Computed values

## CsRb2AsO4 [No. 121]
DFT-HSE06 results
mean electron mass: 0.41 m_e

## BaLaMnO4 [No. 107]
MS-PBEl results
density of states within about 0.2 eV of the Fermi level: 0.138 states/eV per atom
spin polarisation near the Fermi level: 100 %
largest spin moment on one atom: 3.720 μB

## V4IrNi3 [No. 166]
DFT-r2SCAN results
remark: doubtful
density: 9.443 g/cm³
mean distance to the nearest neighbour: 2.413 Å
lattice constant a: 4.157 Å
lattice constant c: 20.16 Å
mean distance from the V site to its first shell of neighbours: 2.631 Å

## Sr2NbN3 [No. 15]
DFT-PBEsol results
remark: doubtful
mean electron mass: 0.96 m_e